Calculated properties

At the r²SCAN level, wurtzite AlN with Zn on 8.33% of the cation sites and Zr on 8.33% of the cation sites ((0001) film at -2% biaxial strain, one quasi-random Al40Zn4Zr4N48 cell, lowest unconstrained path found for polarization reversal in 48 formula units) (remark: not checked against measurements) shows a ΔEsw (switching barrier) of 88.6 meV per formula unit.

At the r²SCAN level, Ar migration by the interstitial mechanism in TiSi2 in Cmcm (on the way Ar takes a site of Si and pushes that atom out, at the highest saddle for diffusion along [001], Ar next to 2 Ti and 8 Si, host Si displaced off the lattice sites) shows an Ar Bader charge of -0.27 e and a QTAIM atomic basin volume of Ar of 15.1 Å3.

At the PBEsol ΔSCF on r²SCAN+rVV10 geometries level, a surface Co atom (bonded to H and 9 Co; 0.1 Å above the adsorbate-free surface's top heavy atom) beside intact adsorbed SiH(NMe2)3 on bare Co(0001) (coverage 1.19 per nm²) (remark: its lab check passed, but had no case like this; its calibration, in a metal, may not carry over; at best metastable, as a reacted form is lower; about the mean of a spin-split line) shows an EB(Co 2p3/2) (EF = 0, calibrated to one experimental line) of 778.21 eV.

According to r²SCAN+rVV10//rev-vdW-DF2, the reaction Ir(MeCp)(cod)* → Ir(cyclo[CCH2CH2CHCHCH2CH2CH])(MeCp)* + H* on Ir(211) (cod: 1,5-cyclooctadiene) (remark: the same calculation in rev-vdW-DF2 missed its lab check; an adsorbate's ring lies on the surface, and has nearly left its metal) has an activation barrier relative to the adsorbed reactant of 0.28 eV.

According to r²SCAN+rVV10, a wurtzite-phase Zn0.67Mg0.33O (0001) layer between two grounded Re (0001) contacts (monodomain ordered-alloy slab of 8 cation planes, minority cations forming zigzag chains, hcp Re strained to be commensurate with the slab) (remark: not checked against measurements; an interface reacted) has an out-of-plane strain at the film center relative to bulk with the same in-plane lattice parameters of 0.2 %.

At the r²SCAN+rVV10 level, acetylacetone (enol) adsorbed on Si(111), with one OH on each top Si atom (molecular adsorbate, areal density 0.87 nm⁻²) (remark: an idealized termination) shows a distortion energy of the surface on adsorption of 0.27 eV, an adsorbate contribution to the deformation energy of 0.06 eV, a ΔE_int of the deformed adsorbate and slab of -1.16 eV and a nonlocal dispersion contribution to the adsorption energy of -0.34 eV.

At the r²SCAN level, an O atom (bonded to 2 In, 1 Ga and 1 Zn at 2.00 to 2.23 Å) in amorphous In-Ga-Zn oxide (In:Ga:Zn = 2:1:1) (defect-free, quenched sample 8) (remark: such values missed their lab check; a learned potential made the glass) shows a C_Q(¹⁷O) of -2.13 MHz and an electric field gradient asymmetry parameter of 0.44.

At the optB86b-vdW on r²SCAN geometries level, vacancy-mediated migration of antimony in hexagonal Ti in P63/mmc, No. 194 (on the Ti sublattice, in a pair with one Ti vacancy) (remark: not checked against measurements) shows an activation energy for migration within the (001) plane of 0.65 eV, an upper limit on the migration energy for diffusion in all three dimensions of 0.95 eV, a highest saddle-point energy for solute jumps, relative to the most stable solute–vacancy pair of 0.65 eV and a solute–vacancy binding energy (positive = attractive) of 0.27 eV.

At the HSE06 on r²SCAN geometries level, a Ga atom (neighbours O at 1.88, 1.91, 1.96 and 2.21 Å; H at 1.56 Å; nearest metal Ga at 2.79 Å; 1.56 Å from the defect) at interstitial H (charge -1; as H on metal; nearest metals Ga at 1.6 Å, In at 2.1 Å, Ga at 3.0 Å, Ga at 3.1 Å and Ga at 3.4 Å) in amorphous In-Ga oxide (In:Ga = 2:1) (remark: such values missed their lab check; a learned potential made the glass; usually not the lowest form at this charge) shows a ⁷¹Ga C_Q of 12.9 MHz and an electric field gradient asymmetry parameter of 0.69.

According to r²SCAN ΔSCF on r²SCAN+rVV10 geometries, a surface Si atom (bonded to 3 N, and to N of the adsorbate; 0.4 Å below the adsorbate-free surface's top heavy atom) beside intact adsorbed N2 on bare (0001) β-Si3N4 (adsorbate coverage of 0.67 per nm²) (remark: its lab check passed, but had no case like this; the surface is metastable, as it has a lower form) has a Si 2p3/2 BE (vs. E_vac of the adsorbate-free surface, one-point calibration to experiment) of 107.54 eV, a ΔBE(Si 2p3/2) vs. the substrate peak of 0.73 eV, a Si 2p3/2 CLS in the initial-state approximation, relative to the substrate peak of 0.64 eV and a Si 2p3/2 XPS shift due to final-state effects, measured from the substrate's own peak of 0.09 eV.

According to B2GP-PLYP-D3(BJ)//ωB97X-D3(BJ), the gas-phase dissociative ionization e⁻ + SbCl3(PMe3) → SbCl2(PMe3) + Cl⁺ + 2 e⁻ (remark: not checked against measurements) has a reaction threshold energy from thermochemistry at 0 K of 16.21 eV.

At the r²SCAN level, InAlP2, P-4m2 phase, with 3.12% of P replaced by S (6.8 × 10^20 cm^-3) (ordered alloy supercell, periodic charge-neutral doping, pristine r2SCAN lattice constants, SOC not included) (remark: the same calculation in HSE06 missed its lab check) shows a c-axis optical effective mass of the undoped host at the same electron density in the rigid-band approximation of 0.335 m0 and a Drude effective mass transverse to the c axis of the dopant-free host with the same number of electrons in rigid bands of 0.499 m0.

At the transition-state theory on RPBE//r²SCAN+rVV10 level, the ligand transfer F* + TaCl5 → Cl* + TaFCl4, which hands Cl to a top La atom (originally bonded to 9 F) on LaF3(0001) (1.33 nm² cell) (remark: r2SCAN+rVV10 missed its lab check on barriers; a higher saddle may lie on the way; a lower path may exist; other bonds change too; the saddle may be that of another motion) shows a log10 of the unimolecular rate constant in s⁻¹ at 150 °C, adsorbed state to transition state of 10.4 and a log10 of the unimolecular rate constant in s⁻¹ at 250 °C, adsorbed state to transition state of 10.9.

At the r²SCAN level, substitutional silver on an titanium site in a-Ru50Ti50 (site average) (remark: a learned potential made the glass) shows a q_Bader(Ag) of -0.55 e, a Bader region volume of the Ag atom of 17.3 Å3, a m_Ag of 0 μB and a shortest interatomic distance from Ag of 2.53 Å.

According to rev-vdW-DF2, the step in which adsorbed CH2CHCH(CH2)O and adsorbed O react to give adsorbed CH2CCH(CH2)O and adsorbed OH on Rh(100) has a dTS(C-H), breaking bond of 1.52 Å, a dTS(H-O), forming bond of 1.15 Å, a ν_imag of the transition state (magnitude, slab frozen) of 1134 cm⁻¹, a net adsorbate charge at the transition state from Bader analysis of -1.22 e and a ΔE_ZPE‡ for the forward reaction of -0.16 eV.

According to PBE0-D3(BJ)//ωB97X-D3(BJ), the product complex of the gas-phase ligand exchange IrCl(CO)3 + Al(N(CH3)2)3 → Ir(N(CH3)2)(CO)3 + Al(N(CH3)2)2Cl (in the singlet electronic state) (remark: not checked against measurements) has a relative enthalpy at 298 K (vs. separated reactants) of -176.9 kJ mol⁻¹.

According to HSE06 on r²SCAN geometries, an In atom (bonded to 5 O and 1 H; to 5 O without the defect; 1.92 Å from the defect) at interstitial H (charge -1; as H on metal; nearest metals In at 1.8 Å, In at 1.9 Å, Zn at 2.9 Å, In at 3.0 Å and In at 3.2 Å) in a-InZnO (In:Zn = 2:1) (remark: such values missed their lab check, which had only other elements; a learned potential made the glass; usually not the lowest form at this charge) has a ¹¹⁵In quadrupolar coupling constant C_Q of -120 MHz.

At the rev-vdW-DF2 level, CH3CH(CH3)NC(CH3)NC(CH3)CH3 on the Al-terminated (100) surface of NiAl (remark: this method missed its lab check) shows a ΔE_ads (negative for stable adsorption) of -3.55 eV and an E_f [CH4(g)/NH3(g)/H2(g) reference] of 4.34 eV.

According to LDA, a bilayer of HfSSe (Se-Hf-S from the bottom) on HfS2 sliding from AbC AcB to AbC BaC stacking (sites lettered from the bottom, anions in capitals, strained to a common lattice) (remark: not checked against measurements; the LDA lacks long-range dispersion) has an E_bind in the AbC AcB configuration of 11.30 meV/Å^2.

At the r²SCAN level, tin-doped Hf0.5Zr0.5O2, monoclinic P21/c polymorph, 6.25% cation-site doping (film constrained in plane to the (111) net of the polar phase, biaxially strained by +2%, own lowest-energy orientation, alloy modeled by one Hf15Zr15Sn2O64 SQS) (remark: not checked against measurements) shows an energy above the polar Pca2_1 film of -9.9 meV per formula unit.

At the LAK on r²SCAN geometries level, an In atom (bonded to 6 O; 3.43 Å from the defect) at interstitial H (charge +1; as a hydroxyl; nearest metals Zn at 2.5 Å, In at 2.6 Å, In at 2.6 Å, In at 2.7 Å and In at 3.1 Å) in amorphous In-Zn oxide (In:Zn = 1:1) (remark: such values missed their lab check, which had only other elements; a learned potential made the glass; includes a lasting rearrangement of the glass) shows a ¹¹⁵In quadrupolar coupling constant C_Q of 173 MHz.

According to HSE06 at r²SCAN's lattice, a pair made of a titanium-for-silicon substitution and a fluorine interstitial defect (Ti_Si–F_i) in 4H-SiC in P63mc, No. 186 (4H, q = +1, approximately C_3v) has a F-C bond distance at the defect site of 1.418 Å.

At the r²SCAN+rVV10 level, a bilayer of α-In2Se3-type In2Te3 (fourfold side up) on α-In2Se3-type In2Te3 (fourfold side down) midway between AbBcA BaCcB and AbBcA CbAaC stacking (bottom-up stacking notation, uppercase anions) (remark: not checked against measurements; a layer's own planes slip at some shifts, so it may keep its form only by symmetry) shows an energy difference relative to the AbBcA BaCcB stacking configuration of 27.25 meV per unit cell and an interlayer separation measured between the facing planes of atoms of 3.399 Å.

At the GGA-PBEsol level, the band of the bend of GeH bonded to three Ge (2 modes per cell) at the reacting site before the step O-H* + Hf(NMe2)4 → O-Hf(NMe2)3* + HNMe2 on (OH + H)/Ge(100)-(2×1) with one pair on every dimer and all pairs oriented alike along the row (cell area 1.3 nm²) (remark: not checked against measurements) shows an out-of-plane IR intensity per cell of 0.3 km/mol.